Calculated properties

We ran RPBE on r²SCAN geometries on Ca impurity in HfB2 (P6/mmm) (Δμi ≤ 0 and vacancy E_f ≥ 0 as the only bounds on the rich limits, no limits from other compounds) (remark: the same calculation in r2SCAN missed its lab check; may not be converged with the cell's size; this route is in doubt) and found that its Q (V_Hf mechanism, equilibrium, Hf-rich, from the most stable site) is 10.69 eV and its B-rich equilibrium activation enthalpy of diffusion via V_Hf, with its most stable site as the zero of energy is 7.75 eV.